We ran detailed balance with unit sticking on optB88-vdW//rev-vdW-DF2 on SiCl3CH3 adsorbed on Si-terminated hexagonal MoSi2(10-11) (remark: the same calculation in rev-vdW-DF2 missed its lab check on binding energies) and found that its log10 of the desorption rate constant in s⁻¹ at 200 °C is 10.5, its log10 of the desorption rate constant in s⁻¹ at 300 °C is 11.4 and its log10 of the desorption rate constant in s⁻¹ at 400 °C is 12.0.
We ran detailed balance with unit sticking on r2SCAN+rVV10//rev-vdW-DF2 on BH$_{3}$ on the (110) surface of molybdenum (remark: the same calculation in rev-vdW-DF2 missed its lab check on binding energies) and found that its log10 of the desorption rate constant in s⁻¹ at 200 °C is -16.7, its log10 of the desorption rate constant in s⁻¹ at 300 °C is -10.9 and its log10 of the desorption rate constant in s⁻¹ at 400 °C is -6.8.
We ran detailed balance with unit sticking on r2SCAN+rVV10//rev-vdW-DF2 on CH$_{3}$F(ads) on Mo$_{3}$Si(110) with Si termination (remark: the same calculation in rev-vdW-DF2 missed its lab check on binding energies) and found that its log10 of the desorption rate constant in s⁻¹ at 200 °C is 11.2, its log10 of the desorption rate constant in s⁻¹ at 300 °C is 11.8 and its log10 of the desorption rate constant in s⁻¹ at 400 °C is 12.1.
When O$_{3}$ on the (10$\bar{1}$5) surface of ruthenium is calculated with detailed balance with unit sticking on optB88-vdW//rev-vdW-DF2 (remark: the same calculation in rev-vdW-DF2 missed its lab check on binding energies; some starts fell apart, so it may be short-lived), the log10 of the desorption rate constant in s⁻¹ at 200 °C is -27.0, the log10 of the desorption rate constant in s⁻¹ at 300 °C is -19.5 and the log10 of the desorption rate constant in s⁻¹ at 400 °C is -14.3.
When CpH adsorbed on Cu(111) is calculated with detailed balance with unit sticking on r2SCAN+rVV10//rev-vdW-DF2 (remark: the same calculation in rev-vdW-DF2 missed its lab check on binding energies), the log10 of the desorption rate constant in s⁻¹ at 200 °C is 6.8, the log10 of the desorption rate constant in s⁻¹ at 300 °C is 8.4 and the log10 of the desorption rate constant in s⁻¹ at 400 °C is 9.6.
We ran detailed balance with unit sticking on r2SCAN+rVV10//rev-vdW-DF2 on CH$_{3}$CH$_{2}$CHCH$_{2}$ on the (211) surface of rhodium (remark: the same calculation in rev-vdW-DF2 missed its lab check on binding energies; the slab's lower magnetic state isn't used) and found that its log10 of the desorption rate constant in s⁻¹ at 200 °C is -4.9, its log10 of the desorption rate constant in s⁻¹ at 300 °C is -1.0 and its log10 of the desorption rate constant in s⁻¹ at 400 °C is 1.7.
When CH3F adsorbed on Ir(111) is calculated with detailed balance with unit sticking on r2SCAN+rVV10//rev-vdW-DF2 (remark: the same calculation in rev-vdW-DF2 missed its lab check on binding energies), the log10 of the desorption rate constant in s⁻¹ at 200 °C is 11.0, the log10 of the desorption rate constant in s⁻¹ at 300 °C is 11.5 and the log10 of the desorption rate constant in s⁻¹ at 400 °C is 11.8.
When Al(CH3CH(CH2)CH3)2(EtCp) adsorbed on Al/Ir-terminated IrAl(110) is calculated with detailed balance with unit sticking on rev-vdW-DF2 (remark: this method missed its lab check on binding energies), the log10 of the desorption rate constant in s⁻¹ at 200 °C is -14.2, the log10 of the desorption rate constant in s⁻¹ at 300 °C is -7.9 and the log10 of the desorption rate constant in s⁻¹ at 400 °C is -3.5.
We ran detailed balance with unit sticking on RPBE//rev-vdW-DF2 on HCN adsorbed on Ni/Si-terminated NiSi(010) (axes b < a < c) (remark: the same calculation in rev-vdW-DF2 missed its lab check on binding energies) and found that its log10 of the desorption rate constant in s⁻¹ at 200 °C is 4.8, its log10 of the desorption rate constant in s⁻¹ at 300 °C is 6.9 and its log10 of the desorption rate constant in s⁻¹ at 400 °C is 8.3.
When CH$_{3}$CH$_{2}$CH$_{3}$ on Al-terminated gamma-TiAl(110) is calculated with detailed balance with unit sticking on rev-vdW-DF2 (remark: this method missed its lab check on binding energies), the log10 of the desorption rate constant in s⁻¹ at 200 °C is 12.7, the log10 of the desorption rate constant in s⁻¹ at 300 °C is 13.0 and the log10 of the desorption rate constant in s⁻¹ at 400 °C is 13.2.
When the SiCl$_{3}$I adsorbate on (021)-oriented C49 TiSi$_{2}$ terminated by its Si plane (lattice constants a < c < b) is calculated with detailed balance with unit sticking on rev-vdW-DF2 (remark: this method missed its lab check on binding energies), the log10 of the desorption rate constant in s⁻¹ at 200 °C is 12.8, the log10 of the desorption rate constant in s⁻¹ at 300 °C is 13.4 and the log10 of the desorption rate constant in s⁻¹ at 400 °C is 13.7.